Computed values

CsAlTe$_2$ in I$\bar{4}$2d | hybrid DFT (HSE06) | magnetic moment 0.00 μB/atom
Rb$_2$SiF$_6$ in Fm$\bar{3}$m | r2SCAN+rVV10 | lowest optical vibration at Γ 93 cm⁻¹ | highest vibration at Γ, with the longitudinal shift 793 cm⁻¹
ScZrCuZn in F$\bar{4}$3m | DFT (r2SCAN) | largest atomic moment 0.35 μB | magnetisation 0.18 T | size of the spin polarisation at Fermi level 5 % | lead of parallel spins over the best other order 20 meV per magnetic atom
Y2InGe2 in P4/mbm | DFT (r2SCAN) | density 6.38 g/cm³ | energy above competing phases -2 meV/atom | cohesive energy 4.49 eV/atom | states at Fermi level 0.45 per eV per atom